Ga$_2$In$_4$Se$_5$S (space group Cm) by PBE+D3(BJ) => average layer-to-layer distance 8.167 angstrom
ordered ZnSi$_{0.5}$Ge$_{0.5}$N$_2$ (space group Pc) by DFT (r2SCAN) => harmonic average of the effective mass of holes over crystal directions 1.054 m₀